α-uranyl hydroxide, (111) surface plane, top layer H, then O, from the bulk band edges
functional: DFT-HSE06
electron affinity: 3.90 eV